- otherwise H-covered InN(0001), reaction Ga(C2H5)3(g) + NH2* → NH(Ga(C2H5)2)* + C2H6(g) (exchange with a surface group; the two bonds swap partners) at a surface In atom, H on three top atoms in four, a neighbouring In bears H, 1.30 nm² cell: r2SCAN+rVV10 (remark: not checked against measurements; a higher saddle may lie on the way; a lower path may exist; the saddle covers only a later part of the step; the saddle covers only part of the step; the surface rearranged as it relaxed) ΔE‡_rev (adsorbed products) 0.78 eV
- a Ge dangling bond (backed by two Si and one Ge) near the interface of SiO2 on relaxed Si0.75Ge0.25(001), 1.4 Å into the Si0.75Ge0.25 from interface 1, total charge 0, reaction: Ge• + H2O → Ge-OH + H: r2SCAN (remark: one path at one site in one model; the released atom ends up bonded, not free; more than one step, with one saddle converged; the products have a lower arrangement; not checked against measurements) back-reaction barrier, E_b,rev 0.84 eV
- Si(111) whose top-layer Si atoms each carry one Br, etch step (*Si)3SiBr + Cl(g) → Si-Cl-Si, with the radical bridging the two atoms whose bond has parted (Cl• breaking the Si-Si back bond), cell area 1.15 nm²: RPBE//r2SCAN+rVV10 (remark: r2SCAN+rVV10 missed its lab check on barriers; a higher saddle may lie on the way; a lower path may exist; any barrier to the etchant's arrival is left out; semilocal DFT tends to lower or remove radicals' barriers; the saddle covers only a later part of the step; the saddle covers only part of the step) barrier for the reverse step, starting from an intermediate 0.11 eV
- regular Si-O bond near the interface of SiO2 on relaxed Si0.25Ge0.75(001), 0.4 Å into the Si0.25Ge0.75 from interface 1, total charge 0, reaction: Si-O + H2 → Si-H + H-O: r2SCAN+rVV10 (remark: one path at one site in one model; the products have a lower arrangement; not checked against measurements) back-reaction barrier, E_b,rev 0.85 eV, reaction energy ΔE_r (E_FS − E_IS) 1.36 eV
- bare Ti(0001), reaction MoO2Cl2 → MoO2Cl* + Cl* (dissociative adsorption), 1.19 nm² cell: RPBE//r2SCAN+rVV10 (remark: r2SCAN+rVV10 missed its lab check on barriers; a higher saddle may lie on the way; a lower path may exist; its electronic state is in doubt; other bonds change too; r2SCAN+rVV10's magnetism here may be an artefact; the saddle covers only a later part of the step; the saddle covers only part of the step) reverse barrier height E_b,rev 0.27 eV
- •Si≡Si3 defect near the SiO2/Si(001) interface, 0.7 Å into the Si from interface 2, total charge +1, reaction: Si-H → bare Si + H in a nearby bond: r2SCAN (remark: one path at one site in one model; the products have a lower arrangement; the same calculation in HSE06 missed its lab check) back-reaction barrier, E_b,rev 0.31 eV
- an O vacancy near the interface of SiO2 on Si0.5Ge0.5(001) strained to Si, 0.9 Å into the Si0.5Ge0.5 from interface 1, total charge 0, reaction: Si-Si + HF → Si-F + H-Si: r2SCAN+rVV10 (remark: one path at one site in one model; not checked against measurements) back-reaction barrier, E_b,rev 2.40 eV
- OH-terminated a-Ta2O5, 4.7 OH/nm², etch step *Ta + *OH + HCl(g) → *Ta-Cl + H2O(g) (HCl turning OH into H2O), cell area 1.27 nm²: HSE06-D3(BJ)//r2SCAN+rVV10 (remark: not checked against measurements; a barrierless path may exist; a higher saddle may lie on the way; one patch of a glass that a learned potential made; the saddle covers only a later part of the step; the saddle covers only part of the step; the surface is metastable, as it has a lower form) barrier for the reverse step, starting from the adsorbed products 0.07 eV
- otherwise uncovered (11-20) surface of GaN, reaction NH3(g) + H* → NH2* + H2(g) (exchange with a surface group; the molecule's H atom bonds to the surface group's H atom, and the rest of the molecule stays on the surface) at a surface Ga atom, surface supercell of 1.14 nm²: r2SCAN+rVV10 (remark: not checked against measurements; a higher saddle may lie on the way; the barrier may be largely the molecule's release from another site; the saddle covers only a later part of the step; the saddle covers only part of the step) ΔE‡_rev (adsorbed products) 0.04 eV
- an O vacancy near the interface of HfO2 on Si(001), 6.5 Å into the amorphous HfO2 from interface 1, the upper (001) face of Si against HfO2, total charge 0, reaction: the O vacancy + H2 → 2 H on its cations: r2SCAN (remark: one path at one site in one model; the H2 is bound to the site; a doubtful saddle; no saddle lies above both ends; not checked against measurements) back-reaction barrier, E_b,rev 1.96 eV
- hydroxylated wurtzite ZnO(0001) with 5.6 bridging OH/nm², reaction OH* + EtSH → SEt* + H2O (surface group's replacement), surface supercell of 1.08 nm²: HSE06-D3(BJ)//r2SCAN+rVV10 (remark: not checked against measurements; a higher saddle may lie on the way; the polar slab has an unscreened field; the product isn't quite the equation's; the saddle covers only a later part of the step; the saddle covers only part of the step) ΔE‡_rev (adsorbed products) 0.01 eV
- clean Si(001)-2×1, with its top layer of Sb, reaction In (adatom) + Sb (top layer) → In (top layer) + Sb (adatom) (an adatom's exchange into the top layer), 2.36 nm² cell: HSE06-D3(BJ)//r2SCAN+rVV10 (remark: not checked against measurements; its electronic state is in doubt) barrier of the reverse reaction, largest rise from a local minimum to a saddle point 0.52 eV
- LaF3 surface with (0001) orientation, ligand transfer F* + MoO2Cl2 → Cl* + MoO2FCl, which hands Cl to a top La atom (originally bonded to 9 F), cell area 1.33 nm²: r2SCAN+rVV10 (remark: this method missed its lab check on barriers; a higher saddle may lie on the way; a lower path may exist; other bonds change too) barrier for the reverse step, starting from the adsorbed products 0.21 eV
- oxygen vacancy near the interface of germanium (001) with GeO2, 0.6 Å into the amorphous GeO2 from interface 1, total charge 0, reaction: among the atoms of Ge-Ge + NH3, a step that breaks N-H and forms Ge-H: HISS (remark: one path at one site in one model; a more direct path may be much lower; an end point may not be fully relaxed; not checked against measurements) back-reaction barrier, E_b,rev 0.48 eV
- C DB with three Si nearest neighbours near the interface of SiO2/4H-SiC, polar faces, 0.8 Å into the 4H-SiC from interface 2, the C face, (000-1), of 4H-SiC against SiO2, total charge 0, reaction: C-H → bare C + H on a nearby anion: r2SCAN (remark: one path at one site in one model; the products have a lower arrangement; the same calculation in HSE06 missed its lab check) back-reaction barrier, E_b,rev 0.17 eV, reaction energy ΔE_r (E_FS − E_IS) 2.46 eV
- unsaturated bond on a Ga atom bonded to three As atoms, close to the interface of Al2O3 on In0.5Ga0.5As(110), 1.2 Å into the In0.5Ga0.5As from interface 1, the upper (110) face of In0.5Ga0.5As against Al2O3, total charge +1, reaction: Ga-H → bare Ga + H in a nearby bond: HSE06 (remark: one path at one site in one model; the bonds that change differ from those named; not checked against measurements) back-reaction barrier, E_b,rev 0.29 eV
- bare monoclinic ZrO2(-111), ligand transfer O* + COF2 → O-COF* + F*, which hands F to a top Zr atom (originally bonded to 6 O), 1.33 nm² cell: rev-vdW-DF2//r2SCAN+rVV10 (remark: not checked against measurements; a higher saddle may lie on the way; a lower path may exist; the ligand ends on another atom; the saddle covers only a later part of the step; the saddle covers only part of the step) transition-state energy relative to the final state, E_TS − E_FS 1.25 eV
- hexagonal La2O3(0001) with no adsorbates, etch step SOCl2(g) → Cl (on 2 La) + SOCl (on 1 La and 1 O), with the surface's La-O formed (SOCl2 breaking its S-Cl bond), in-plane cell area of 1.20 nm²: RPBE//r2SCAN+rVV10 (remark: not checked against measurements; a barrierless path may exist; the path starts from an adduct; the saddle covers only a later part of the step; the saddle covers only part of the step) back-reaction barrier 1.31 eV
- InF3 surface with (01-12) orientation, ligand transfer F* + SiCl4 → Cl* + SiFCl3, which hands Cl to a top In atom (originally bonded to 6 F; already with 2 Cl in place of as many F), cell area 1.17 nm²: RPBE//r2SCAN+rVV10 (remark: r2SCAN+rVV10 missed its lab check on barriers; a higher saddle may lie on the way; other bonds change too; the saddle covers only a later part of the step; the saddle covers only part of the step) barrier for the reverse step, starting from the adsorbed products 2.18 eV
- HfO2(001) (monoclinic phase, bare surface), etch step *HfF2 + HF(g) → *HfF2-F + H (on 1 O), where F is shared with Hf (HF splitting its H-F bond; once the site has reacted with 2 HF), cell area 1.06 nm²: HSE06-D3(BJ)//r2SCAN+rVV10 (remark: not checked against measurements; a barrierless path may exist; a higher saddle may lie on the way; a lower path may exist; the product is barely a minimum; the saddle covers only a later part of the step; the saddle covers only part of the step; the saddle may be that of another motion; the surface is metastable, as it has a lower form) transition-state energy relative to the final state, E_TS − E_FS 0.00 eV
- β-Si3N4(0001) with 6.0 × 10¹⁴ OH/cm² and 6.0 × 10¹⁴ NH/cm², etch step (*N)2(*NH)Si(OH) + HF(g) + NH3(g) → (*N)2SiF(OH)···*NH2 + NH3(g) (HF adding across the Si-N back bond (to *NH), with NH3 as the proton's relay), in-plane cell area of 1.50 nm²: rev-vdW-DF2//r2SCAN+rVV10 (remark: r2SCAN+rVV10 missed its lab check on barriers; a higher saddle may lie on the way; a lower path may exist; the saddle covers only a later part of the step; the saddle covers only part of the step; the surface is metastable, as it has a lower form) backward barrier from a reaction intermediate 0.88 eV
- Cl-covered Ge(111), reaction PH3(g) + Cl* → PH2* + HCl(g) (exchange with a surface group; the two bonds swap partners) at a surface Ge atom, 1.25 nm² cell: RPBE//r2SCAN+rVV10 (remark: not checked against measurements; a higher saddle may lie on the way; the saddle covers only a later part of the step; the saddle covers only part of the step) ΔE‡_rev (adsorbed products) 1.91 eV
- H-covered 2×2 AlN(0001) with adsorbed N adatoms, reaction Ga(C2H5)3(g) + H* → Ga(C2H5)2* + C2H6(g) (exchange with a surface group; the molecule's C atom bonds to the surface group's H atom, and the rest of the molecule stays on the surface) at a surface N adatom, surface supercell of 1.00 nm²: RPBE//r2SCAN+rVV10 (remark: not checked against measurements; a higher saddle may lie on the way; a lower path may exist; the saddle covers only a later part of the step; the saddle covers only part of the step) ΔE‡_rev (adsorbed products) 0.96 eV
- an O vacancy near the interface of SiO2 on the polar faces of GaN, 3.0 Å into the amorphous SiO2 from interface 1, the Ga face, (0001), of GaN against SiO2, total charge 0, reaction: among the atoms of Si-Si + a free H atom, a step that breaks Ga-O and forms Si-H: LC-ωPBE (remark: one path at one site in one model; a more direct path may be much lower; a doubtful saddle; no saddle lies above both ends; not checked against measurements) back-reaction barrier, E_b,rev 0.66 eV
- Nb(110) with 4.9 Cl per nm² on its terrace, etch step *NbOCl + *Cl → NbOCl2(g) (the Nb is an adatom, and takes Cl from the terrace), 1.23 nm² cell: RPBE//r2SCAN+rVV10 (remark: not checked against measurements; the saddle may be that of another motion) barrier for the reverse step, starting from the adsorbed products 0.12 eV
- clean GaAs(111)B(2×2) slab, reaction Ga(C2H5)3(g) → Ga(C2H5)2* + C2H5* (dissociative adsorption) at two atoms of one trimer (bare As and bare As), surface supercell of 1.66 nm²: rev-vdW-DF2//r2SCAN+rVV10 (remark: r2SCAN+rVV10 missed its lab check on barriers; other bonds change too) reverse barrier height E_b,rev 0.68 eV
- regular Si-Ge bond near the interface of SiO2 on Ge(001), 0.2 Å into the amorphous SiO2 from interface 2, total charge 0, reaction: Si-Ge + HF → Si-F + H-Ge: HISS (remark: one path at one site in one model; an end point may not be fully relaxed; more than one step, with one saddle converged; not checked against measurements) back-reaction barrier, E_b,rev 2.01 eV
- near-interface N vacancy in Al2SiO5/GaN(0001), 6.2 Å into the GaN from interface 2, the N face, (000-1), of GaN against Al2SiO5, total charge +1, reaction: the N vacancy + H2 → 2 H on its cations: HSE06 (remark: one path at one site in one model; the H2 is bound to the site; not checked against measurements) back-reaction barrier, E_b,rev 1.92 eV
- clean InAs(001) β2(2×4), reaction Si2H6(g) → SiH3* + SiH3* (dissociative adsorption; SiH3 goes to the In atom and SiH3 to the As atom) at a threefold atom at the trench's edge and the dimer atom that it bears (bare In and bare As), surface supercell of 2.96 nm²: r2SCAN+rVV10 (remark: this method missed its lab check on barriers; the path's product lies well above the lowest) reverse barrier height E_b,rev 0.85 eV
- Si DB with Si_2O backbonding near the HfSiO4/Si(001) interface, 0.7 Å into the Si from interface 1, the upper (001) face of Si against HfSiO4, total charge +1, reaction: Si-H + H on an anion → bare Si + H2: HSE06 (remark: one path at one site in one model; this method missed its lab check) back-reaction barrier, E_b,rev 0.10 eV
- α-cristobalite SiO2(101) with 4.9 single silanols per nm², reaction O-SiMe3* + Zr(NMe2)4 → O-Zr(NMe2)3* + SiMe3(NMe2) (inhibitor's displacement; following O-H* + SiMe3(NMe2) → O-SiMe3* + HNMe2; the grafted Si is bonded to one O of the surface), 1.63 nm² cell: rev-vdW-DF2//r2SCAN+rVV10 (remark: not checked against measurements; a barrierless path may exist; other bonds change too; the saddle may be that of another motion) ΔE‡_rev (adsorbed products) 2.22 eV
- clean Pt(111), reaction Ta(NMe2)5 → Ta(NMe2)4* + NMe2* (dissociative adsorption), surface supercell of 1.07 nm²: r2SCAN+rVV10 (remark: this method missed its lab check on barriers; a higher saddle may lie on the way; crowded by its periodic images; its electronic state is in doubt; the saddle covers only a later part of the step; the saddle covers only part of the step; the saddle may be that of another motion) reverse barrier height E_b,rev 0.18 eV